Computed values

With HSE06, we obtain for the (110) surface plane of indium gold antimonide (InAu2Sb) (P4/mmm) (8.4 Å thin film) (remark: doubtful: it includes the strain energy of another functional's geometry) a γ_surf of 0.34 J/m2.
With r2SCAN, we obtain for the (001) surface plane of ScHfAg intermetallic (Pnma) (12.0 Å thin film) a γ_surf of 2.18 J/m2.
With r2SCAN, we obtain for a (10-10)-oriented BeZn2STe2 surface (P63mc) (3.5 Å thin film) a γ_surf of 0.23 J/m2.
With mBEEF, we obtain for a (11-20)-oriented GeSi5C2 surface (P3m1) (8.4 Å thin film) (remark: doubtful: it includes the strain energy of another functional's geometry) a γ_surf of 0.58 J/m2.
Calculations on a (100)-oriented Ruddlesden-Popper Ba2SnO4 surface (I4/mmm) (4.2 Å thin film) with rigid-ion Morse (force field) yield a γ_surf of 1.11 J/m2.
With PBEsol, we obtain for the (100) surface plane of MnCo4Ni4 intermetallic (I4/mmm) (11.1 Å thin film) a γ_surf of 2.76 J/m2.
With PET-OMat-S (machine-learned potential), we obtain for the (100) surface plane of TaMnPt2 intermetallic (I4/mmm) (3.9 Å thin film) a γ_surf of 2.12 J/m2.
With BEEF-vdW, we obtain for the (110) surface plane of Nb5Mo4 intermetallic (I4/mmm) (20.4 Å thin film) (remark: doubtful: it includes the strain energy of another functional's geometry) a γ_surf of 2.56 J/m2.
With LDA, we obtain for the (100) surface of Y4Ga2O (I4/mmm) (11.2 Å film) (remark: doubtful: it includes the strain energy of another functional's geometry) a γ_surf of 1.24 J/m2.
With N12-SX, we obtain for a (001)-oriented CdGeO3 surface (C2/c) (10.5 Å thin film) (remark: doubtful: it includes the strain energy of another functional's geometry) a γ_surf of 0.79 J/m2.
With PBEsol, we obtain for the (100) surface plane of barium magnesium oxide (BaMgO2) (P4/nmm) (11.8 Å thin film) a γ_surf of 0.91 J/m2.
With HSE06, we obtain for the (110) surface plane of MgHf4Zn5 intermetallic (P4/mmm) (9.1 Å thin film) (remark: doubtful: it includes the strain energy of another functional's geometry) a γ_surf of 1.60 J/m2.
Calculations on the (10-10) surface plane of titanium indium oxide (Ti6In2O) (P-3m1) (20.3 Å thin film) with PBEsol yield a γ_surf of 1.79 J/m2.
Calculations on the (100) surface plane of cadmium mercury telluride (Cd2HgTe3) (Pmn21) (6.9 Å thin film) with optB88-vdW (remark: doubtful: it includes the strain energy of another functional's geometry) yield a γ_surf of 0.31 J/m2.
Calculations on the (100) surface of PdAg5 (Cmmm) (4.0 Å film) with HSE06 (remark: doubtful: it includes the strain energy of another functional's geometry) yield a γ_surf of 0.96 J/m2.
Calculations on the (001) surface plane of lanthanum cobalt boride (LaCo4B4) (P42/n) (7.5 Å thin film) with HSE06 (remark: doubtful: it includes the strain energy of another functional's geometry) yield a γ_surf of 2.50 J/m2.
Calculations on the (101) surface plane of Ta5RhPt4 intermetallic (P4/mmm) (5.5 Å thin film) with HSE06 (remark: doubtful: it includes the strain energy of another functional's geometry) yield a γ_surf of 2.71 J/m2.
With LDA, we obtain for the (010) surface plane of strontium zinc oxide (Sr2Zn3O5) (Immm) (6.3 Å thin film) (remark: doubtful: it includes the strain energy of another functional's geometry) a γ_surf of 1.23 J/m2.
With r2SCAN, we obtain for the (110) surface plane of rubidium mercury oxide (Rb2HgO2) (I4/mmm) (5.8 Å thin film) a γ_surf of 0.19 J/m2.
Calculations on the (110) surface of Sc5CoAg4 (P4/mmm) (9.2 Å film) with BEEF-vdW (remark: doubtful: it includes the strain energy of another functional's geometry) yield a γ_surf of 1.17 J/m2.
Calculations on the (110) surface plane of SrCaAg2 intermetallic (P4/mmm) (5.3 Å thin film) with r2SCAN+D3(BJ)-ATM yield a γ_surf of 0.67 J/m2.
With r2SCAN, we obtain for the (010) surface plane of Ba6Mg2In intermetallic (Fmmm) (14.9 Å thin film) a γ_surf of 0.25 J/m2.
With HSE06, we obtain for the (100) surface plane of calcium iridium boride (CaIrB) (C2/m) (3.5 Å thin film) (remark: doubtful: it includes the strain energy of another functional's geometry) a γ_surf of 1.70 J/m2.
Calculations on the (101) surface of Ti4MnBi2 (I4/mcm) (8.9 Å film) with PET-OMat-S (machine-learned potential) yield a γ_surf of 1.41 J/m2.